Crystal  Symmetry  Case  Theory  Remark  Result
MgV₂O₂F₈  C2/m, monoclinic  under biaxial strain of -1% in the (001) plane  HSE06+D3  -  longest distance from O to its first shell of neighbours 1.544 Å; strain normal to the (001) plane 0.930 %
intermetallic CoAg₂Cu₃  P3m1, trigonal  -  MACE-MPA-0 (machine-learned potential)  -  shear modulus (Hill average) 38.57 GPa; Young's modulus (Hill average) 104.0 GPa; elastic constant C11 183.2 GPa; elastic constant C12 110.0 GPa; elastic constant C13 64.92 GPa; elastic constant C33 183.4 GPa
strontium lead zinc antimonide (SrPbZnSb₂)  Cmc2₁, orthorhombic  -  optPBE-vdW  -  calculated band gap 0.00 eV
WTiS₂Se₂  P3m1, trigonal  -  rev-vdW-DF2  -  calculated band gap 0.00 eV
intermetallic TaVIr₆  P6̄m2, hexagonal  -  MACE-MPA-0 (machine-learned potential)  without LO-TO splitting  top optical phonon 183 cm⁻¹
intermetallic W₂CoAg  Pmm2, orthorhombic  at a pressure of 4 GPa  MACE-MPA-0 (machine-learned potential)  -  volume 14.6 Å³ per atom
potassium hexafluorotantalate (KTaF₆)  P4₂/mcm, tetragonal  -  DFT-r2SCAN  -  calculated smallest direct gap 7.121 eV
Ga₂SbP₃  P3m1, trigonal  in the Ga₂AlP₃ lattice  DFT (LDA)  -  calculated band gap 0.00 eV
KAu₂AsO₄  I222, orthorhombic  -  DFT-r2SCAN  -  transverse speed of sound in a polycrystal 0.984 km/s; elastic Debye temperature 128.6 K
PbCa₂CuSi₂O₈  P3̄m1, trigonal  in the BaCa₂CuSi₂O₈ lattice  DFT-r2SCAN  -  net moment 0.07 μB per atom
SnSiSSe₃  P2₁/m, monoclinic  -  PET-OMAD-S+D3(BJ) (machine-learned potential)  doubtful: it relaxed to a cell whose proportions differ from the given one's by over 8%  shear modulus (Hill average) 26.42 GPa; Young's modulus (Hill average) 66.61 GPa; Poisson's ratio (Hill average) 0.261
Al₄N₂AsSb  P4̄m2, tetragonal  -  WC  -  density of states within about 0.2 eV of the Fermi level 0.229 states/eV per atom
Ba₂SrCaSe₃S  P1, triclinic  -  DFT-PBEsol  -  energy of formation -2.06 eV per atom
FeIrAs  P-62m  -  TM  -  density of states within about 0.2 eV of the Fermi level 0.540 states/eV per atom; spin polarisation near the Fermi level -58.54 %; largest spin moment on one atom 2.368 μB
CsBrCl2  P63/mmc  +2% biaxial strain in the (0001) plane  PBE0  -  calculated band gap 4.72 eV
scandium indium selenide (ScInSe₃)  R3m, rhombohedral  -  r2SCAN+D3(BJ)  -  volume 26.4 Å³ per atom